DFT results

At the r2SCAN+rVV10 level, ferroelectric HfO2 (space group Pca2_1) with yttrium on 12.5% of the cation sites filling contiguous a-normal cation layers in succession and compensated by vacancies on 3.12% of the oxygen sites (supercell of Hf28Y4O62, σij = 0 for all components) shows a unit-cell volume per cation site of 33.81 Å^3 and an avg. polar displacement of anions vs. ideal fluorite lattice sites of 0.240 Å. At the r2SCAN+rVV10 level, HfO2, o-phase, Pbca, antipolar (epitaxial constraint: polar phase (001), biaxial strain -3%, orientation chosen by lowest energy for this phase) shows a unit-cell volume per cation site of 32.49 Å^3 and an in-plane film stress, averaged over the two in-plane directions (tensile > 0) of -3.7 GPa. At the r2SCAN+rVV10 level, t-Hf0.5Zr0.5O2:Sr (P42/nmc) with 3.12% Sr on the cation sublattice and 1.56% charge-compensating V_O on the O sublattice (εxx = εyy = 0% referred to the polar phase's (001) plane, this phase's own lowest-energy orientation, one SQS realization, Zr16Hf15SrO63) (remark: the tetragonal cell is distorted, and is tetragonal only on average) shows a unit-cell volume per cation site of 33.83 Å^3 and an in-plane film stress, averaged over the two in-plane directions (tensile > 0) of 0.0 GPa. According to r2SCAN+rVV10, cerium-doped Hf0.5Zr0.5O2, antipolar orthorhombic phase (Pbca), dopant concentration 12.5% of cation sites (fully relaxed, single Hf14Zr14Ce4O64 SQS) has a unit-cell volume per cation site of 34.25 Å^3.